Q: What does HSE give for the lanthanum-niobium pair (La(Zr)–Nb(Zr)) in monoclinic ZrO2 (space group P2_1/c, no. 14) (charge -1, spin 1/2, about C1 symmetry, nucleus: Nb with 7 O at 1.98 to 2.29 Å, part of the defect and with the most spin) (remark: not checked against measurements)?
A: The ⁹³Nb quadrupole coupling constant e²Qq/h is -115 MHz and the asymmetry parameter η is 0.79.

Q: What does r²SCAN on HSE06 geometries give for the magnesium-niobium pair (Mg(Hf)–Nb(Hf)) in m-HfO2 (charge -2, spin 1/2, about C1 symmetry, nucleus: Nb with 7 O at 1.92 to 2.31 Å, part of the defect and with the most spin) (remark: not checked against measurements)?
A: The ⁹³Nb quadrupole coupling constant e²Qq/h is 119 MHz.